DFT results

Crystal  Case  Method  Remark  Average a-axis polar displacement of calcium atoms [Å]  Average b-axis polar displacement of calcium atoms [Å]  Average c-axis polar displacement of calcium atoms [Å]  Ionic polarisation using formal charges [μC cm⁻²]
CaO:Be (rock salt, 4 Be_Ca in 16 f.u.)  one quasirandom arrangement, vanishing stress tensor, sp. gr. P1, pseudocubic directions labeled so that a ≤ b ≤ c  PBEsol  not checked against measurements; includes local shifts around the defects  0.015  0.057  0.035  15.3